Task: estimate the r2SCAN+rVV10 result for Ca3PdS4 (calcium palladium sulfide) in C2/m.
Answer: mean atomic volume 21.6 Å³/atom

Q: What does DFT-r2SCAN give for Mg2Zn3Si (magnesium zinc silicide) in P63/mmc?
A: The mean atomic volume is 16.3 Å³/atom.